Computed values

Crystal & Symmetry & Case & Method & Calculated largest gap near EF [eV] & Calculated occupied-unoccupied gap [eV] \\
\hline
La3Al2GaO9 & #164 & V_La× (site 1 of 2), supercell size: 45 atoms & PW91 & 3.976 & 0.000 \\
Ge3Si & #12 & biaxial ε∥ = +0.8% in (100) ∥ {111}_cubic & HSE06@PBE & 0.738 & 0.738 \\
indium(II) telluride (InTe) & - & isolated sheet & DFT-PBEsol & 1.673 & 1.673 \\
GaAl3As3Sb & R3m & - & HSE06@PBE & 1.220 & 1.220 \\